First-principles data

Crystal  Space group  System  Functional  Result
P42/mnm SnO2(100) on P42/mnm MnF2(100), fit 2  -  -  r2SCAN+rVV10  work of separation 2.25 J/m2; shortest interfacial contact distance 2.02 Å; dipole potential step across the interface 0.612 eV
scandium(III) sulfide (001) with a cubic zinc sulfide (110) overlayer  -  -  r2SCAN+rVV10  work of separation 1.21 J/m2; shortest interfacial contact distance 2.32 Å; dipole potential step across the interface 0.603 eV
ErIr3B2  P6/mmm, hexagonal  (11-21)-oriented surface  r2SCAN  surface energy γ 1.99 J/m2
Fm-3m PbF2(110) on F-43m CdS(110)  -  -  r2SCAN+rVV10 with HSE06 band edges  valence band offset ΔEv (positive if lower in CdS) -1.57 eV; conduction band offset ΔEc (positive if lower in CdS) 1.75 eV